DFT results

## bare C54-TiSi2(001), reaction hexyne → C6H9* + H* (by C-H scission; hexyne = 3-hexyne), 1.57 nm² cell
r²SCAN+rVV10 results
remark: the slab has a lower form
atoms-in-molecules (AIM) charge of the reacting Ti atom at the transition state: 1.37 e
atoms-in-molecules (AIM) charge of the reacting C atom at the transition state: -0.10 e
atoms-in-molecules (AIM) charge of the reacting H atom at the transition state: -0.30 e

## beta-Si3N4 (P63/m, no. 176), complex formed by an interstitial O atom and a C-on-N substitution, charge +2, spin 1/2, on the N site with 3 Si at a mean 1.73 Å, about C1 symmetry, nucleus: Si with 4 N at 1.70 to 1.92 Å, 2.75 Å from the atom with the most spin
PBEsol on HSE06 geometries results
Voronoi spin population of the atom: 0.026 electrons

## reaction CpH* → (Cp)* + H* on Si-terminated ZrSi2(021) (axes c < a < b)
harmonic transition-state theory on r²SCAN+rVV10//rev-vdW-DF2 results
remark: the same calculation in rev-vdW-DF2 missed its lab check on barriers
log10 of the forward rate constant in s⁻¹ at 200 °C: 3.3
log10 of the forward rate constant in s⁻¹ at 300 °C: 5.2
log10 of the forward rate constant in s⁻¹ at 400 °C: 6.5
lg(k_rev/s⁻¹) at 300 °C, site-normalised, unit coverages: 3.5
log10 of the reactive sticking probability at 300 °C: 0.0

## RhSi (Pnma), antisite disorder, long-range order parameter 0.90, where 1 is ordered and 0 random
DFT-PBEsol results
remark: a cell changed shape, which a film might not allow
N(E_F): 0.36 states/(eV atom)
ΔE per atom with respect to the ideal crystal: 0.129 eV per atom

## single Ar atom on freestanding 1L h-BN with one V_B defect
transition-state theory on RPBE-D3(0) on r²SCAN+rVV10 geometries results
remark: not checked against measurements; rough, by a factor of ten or more; no tunnelling
log10(k/s⁻¹) for crossing the permeation barrier, per pore, from the gas at 1 bar and 25 °C: -87.0
log10(k/s⁻¹) for crossing the permeation barrier, per pore, from the gas at 1 bar and 400 °C: -35.3

## an isolated pair of neutral Co and Bi atoms, lowest electronic state found, head-on collision, by centre-of-mass energy
scalar-relativistic MP2 results
remark: not checked against measurements; lacks spin-orbit coupling, which matters here; less sure, as one determinant describes the pair poorly; far from CCSD(T), as second order isn't enough
minimum approach distance at an energy of 30 eV: 1.399 Å

## initially bare CoSi2(111), ending in a Si-Co-Si trilayer, after adsorbing 16.4 H per nm², 1.10 nm² cell
r²SCAN+rVV10 results
Q_Bader (mean, before modification) of surface Si that ends up bonded to 1 added H: 0.41 e
mean atoms-in-molecules (AIM) Bader charge after the modification for surface Si having 1 added H in its coordination shell: 1.23 e
average initial length of the Si–Co back bonds left unbroken by the modification, for surface Si atoms that bond to 1 added H: 2.264 Å
final mean length of surviving Si–Co back bonds at surface Si coordinated by 1 added H: 2.300 Å

## InGaZnO4 in a low-density amorphous state at 5.24 g/cm³, O atom (bonded to 1 In and 2 Ga; 2.90 Å from the defect) at interstitial H (charge -1; as H on metal; nearest metals Zn at 1.8 Å, In at 1.9 Å, In at 2.8 Å, Ga at 2.8 Å and In at 3.1 Å)
DFT-r2SCAN results
remark: such values missed their lab check; a learned potential made the glass; usually not the lowest form at this charge; the sign means little, as η is near 1
¹⁷O quadrupolar coupling constant C_Q: -5.98 MHz
η_Q: 0.95

## In3AlAs4 (P-43m, no. 215), C-on-Al substitution, chemically ordered alloy
HSE06 + a hydrogenic model with r²SCAN's band mass results
remark: spin-orbit coupling matters here, and is left out; this method missed its lab check
(1+/0) charge transition level above the VBM: 1.04 eV
(1+/0) charge transition level below the CBM: 0.00 eV

## Rh (Fm-3m), under a constant hydrostatic tension of 2 GPa, in tension along [100], other stresses relaxed, stress and strain counted from the hydrostatic state
DFT-r2SCAN results
remark: run without spin, though a magnetic state lies lower at the highest stress; past the first instability in r2SCAN
d_min(Rh–Rh) at peak stress (neighbor pairs of the unstrained lattice): 2.53 Å
maximum Rh-Rh distance at maximum stress among pairs that are neighbors at zero strain: 3.05 Å

## rutile cell of 8 TiO2 formula units in which tin replaces 1 of the titanium atoms, (001) film at -2% biaxial strain, space group Immm, the ideal rutile cell's axes a ≤ b, single domain at 0 K and fixed strain
r²SCAN+rVV10 with PBEsol's Born charges and ε∞ results
remark: this method missed its lab check; functionals disagree over twofold along one direction; functionals give different space groups; undoped rutile TiO2 comes out much too soft
lowest eigenvalue of ε(0): 143
intermediate principal value of the static permittivity tensor: 216
static dielectric constant ε_s (largest principal component): 820

## C-decorated Σ13 [001](320) symmetrical tilt boundary in fcc copper, 1.45 solute atoms/nm²
DFT-PBEsol results
remark: the same calculation in r2SCAN missed its lab check
E_seg at the most stable site (reference: most stable site in bulk Cu, negative = bound): -0.71 eV

## the gas-phase dissociation ZrEt4⁺ (rearranged) → ZrEt3⁺ (rearranged) + C2H5
ωB97M-V//ωB97X-D3(BJ) results
remark: not checked against measurements
E_diss at 0 K: 0.68 eV

## polar orthorhombic (Pca21) HfO2 with Ca on 3.12% of the cation sites and compensating vacancies on 1.56% of the O sites, clamped to the polar phase's (001) plane at -2% biaxial strain, in its own lowest orientation, one quasi-random Hf31CaO63 cell
DFT (LDA) results
remark: not checked against measurements
energy referenced to the polar Pca21 film: -25.4 meV per formula unit

## short-circuited Ti(0001)/Pca2_1-HfO2(001)/Ti(0001) heterostructure, 8 cation monolayers, misfit taken up by straining the hcp Ti, atomically abrupt interfaces, no domain walls, polarization referred to the cubic fluorite structure
PBEsol on r²SCAN+rVV10 geometries results
remark: the same calculation in r2SCAN+rVV10 missed its lab check; includes any change in the interface's bonding
electron barrier with polarization pointing away from the electrode minus that with it pointing toward the electrode: 0.24 eV

## amorphous HfO2 with 6.7 OH per nm², reaction [C4H7O2]* + HfCp(NMe2)3 → NMe2* + [C4H7O2]Hf(C5H5)(NMe2)2* (HfCp(NMe2)3 = (cyclopentadienyl)tris(dimethylamido)hafnium) at a full inhibitor layer of butanoic acid (bound by nPrCOOH + OH* → C4H7O2* + H2O; 5.0 per nm²), less one molecule per cell,, 1.19 nm² cell
HSE06-D3(BJ)//r²SCAN+rVV10 results
remark: not checked against measurements; from a constrained structure, not a true saddle; one patch of a glass that a learned potential made
ΔE_TS (vs. separated reactants): 3.30 eV
activation energy E_a referenced to the adsorbed state: 4.27 eV

## CO adsorbed on Ru(0001) bearing a monolayer H overlayer in fcc hollows, undissociated, 0.99 molecules/nm²
rev-vdW-DF2 results
shortest bond from adsorbate C to surface Ru: 1.86 Å

## amorphous indium gallium zinc oxide with an atomic ratio of In:Ga:Zn = 1:3:2, O atom (bonded to 1 In and 2 Ga; 3.82 Å from the defect) at interstitial H (charge +1; as a hydroxyl; nearest metals Ga at 2.4 Å, Ga at 2.5 Å, Ga at 2.5 Å, Ga at 2.7 Å and In at 3.2 Å)
DFT-r2SCAN results
remark: not checked against measurements; a learned potential made the glass; without the cell's charged background, about 0.2 eV higher per unit of positive charge; with the core hole its sign may differ
initial-state contribution to the O 1s binding energy shift from the average over O atoms in the defect-free film: 0.13 eV
initial-state O 1s core-level shift (CLS) from the same atom's binding energy in the pristine structure: 0.16 eV

## dication [In(H2PO2)(H2O)5]²⁺ in water, octahedral, singlet, ligand bound by 1 O; ligand, in any protonation state: hypophosphite
B3LYP-D4/C-PCM with no outer waters results
O-H bond distance (most positive H): 0.974 Å
zero-point energy: 399.8 kJ/mol
CN_In: 6

## aqueous cleavage of the Ge-O bond of Ge(OH)3-OSiH3 (a cluster model of SiGe's oxide) by two HF, explicit solvation by 3 extra waters, 1 molar etchant in preassociated form, associative channel, distinct from the lowest channel identified
PBE0-D3(BJ)/SMD//B3LYP-D4 results
remark: this method missed its lab check
Gibbs free energy barrier at 25 °C (largest rise from the reactants or any preceding minimum): 43.2 kJ/mol

## elementary step NHNH* → 2NH* on the Ir(211) surface
rev-vdW-DF2 results
length of the breaking N-N bond at the TS: 2.13 Å
magnitude of the imaginary frequency at the transition state in the rigid-slab approximation: 308 cm^-1
net Bader charge on the adsorbate in the activated complex: -0.79 e
ZPE(TS) − ZPE(reactant state): -0.10 eV

## gas-phase reaction Ge(NMe2)(OiPr)3 → Ge(NMe2)(OiPr)2 + OiPr
a collision-limit estimate on r²SCAN-D4//PBE0-D3(BJ) results
remark: not checked against measurements
upper bound on log10(k∞/s⁻¹) at 200 °C: -17.4
upper bound on log10(k∞/s⁻¹) at 300 °C: -10.7
upper bound on log10(k∞/s⁻¹) at 400 °C: -6.0

## the aqueous cleavage of the Si-H bond of Si(OH)F2-H by OH⁻, 3 further explicit waters, etchant at 1 mol/L, associative path
PBE0-D3(BJ)/SMD//B3LYP-D4 results
remark: this method missed its lab check
ΔG_PC relative to isolated reactants (T = 25 °C): -124.8 kJ/mol

## P on the Sc sublattice at the Σ3 (112)[1-10] symmetric tilt GB of Cu3Au-structured Al3Sc, A = 1.64 nm² per solute
DFT-PBEsol results
remark: not checked against measurements; the cut leaves faces that lie above the crystal's plain ones
solute-induced change in the work of separation per solute atom in the Rice-Wang model, lowest-energy site on either fracture surface (negative = embrittling): -1.22 eV

## trisilylamine adsorbed on fluorinated β-Ga2O3(010), with 2.9 terminal F and 8.7 bridging F per nm², undissociated, 0.73 molecules/nm²
r²SCAN+rVV10 results
remark: the surface is metastable, as it has a lower form; at best metastable, as a reacted form is lower in r2SCAN+rVV10
net QTAIM charge of the adsorbate: 0.27 e
vacuum level shift upon adsorption: -0.94 eV

## H–Os pair (neutral atoms, isolated), lowest state found, impact parameter b = 0, vs. E_cm
scalar-relativistic MP2 results
remark: not checked against measurements; lacks spin-orbit coupling, which matters here
minimum approach distance at an energy of 1 eV: 1.138 Å
minimum approach distance at an energy of 3 eV: 1.070 Å
minimum approach distance at an energy of 10 eV: 0.930 Å
minimum approach distance at an energy of 30 eV: 0.752 Å
minimum approach distance at an energy of 100 eV: 0.544 Å

## gaseous ZrI4⁺, doublet, cation of: zirconium tetraiodide
ωB97X-D3(BJ) results
shortest Zr–I bond length (central atom to ligand): 2.591 Å
max. central atom-ligand distance d(Zr-I): 2.702 Å
narrowest I–Zr–I angle: 73 degrees
widest angle at zirconium between two Zr–I bonds: 116 degrees

## Rb–Tl pair (neutral atoms, isolated), lowest electronic state found, relative to the separated-atom limit
scalar-relativistic Hartree-Fock results
remark: not checked against measurements
energy relative to the separated atoms at R = 0.35 Å: 10216.6 eV
energy relative to the separated atoms at R = 0.4 Å: 7058.6 eV
energy relative to the separated atoms at R = 0.45 Å: 4969.2 eV
energy relative to the separated atoms at R = 0.5 Å: 3538.6 eV
energy relative to the separated atoms at R = 0.6 Å: 1926.8 eV
energy relative to the separated atoms at R = 0.7 Å: 1135.0 eV

## half-Heusler MgPtSb
DFT-r2SCAN results
remark: not checked against measurements
Fermi surface area (both spin channels included): 26.6 Å⁻²
⟨v_F⟩: 9.25 ×10⁵ m/s
N(E_F): 0.400 states/(eV atom)

## dissociative electron attachment to gas-phase SbFCl2 yielding Cl⁻ and SbFCl
CCSD(T)//ωB97X-D3(BJ) results
remark: not checked against measurements
thermodynamic threshold energy at 0 K: -0.04 eV

## hexagonal CdS, interstitial Ru atom
G₀W₀@r²SCAN + r²SCAN+rVV10 relaxation energies results
remark: a lower state may be missing; less sure for a partly filled d or f shell; a charge may not be stable; an unsure finite-size correction; not converged with the cell's size; not checked against measurements
(3+/2+) charge transition level above the VBM: 0.22 eV

## Ti5Si3 (P63/mcm), Al on Si's site
PBEsol on r²SCAN geometries results
remark: not checked against measurements
E_sol(Al), μ_Al = E_bulk(Al), μ_Si = E_bulk(Si): 1.57 eV